CH₃O on F-precovered Rh(111) (9.9 F/nm²), cell cross-section 1.01 nm^2; rev-vdW-DF2; shortest O–Rh bond length between adsorbate and surface: 2.06 Å; adsorbate C–H bond length: 1.10 Å; adsorbate C–O bond length: 1.46 Å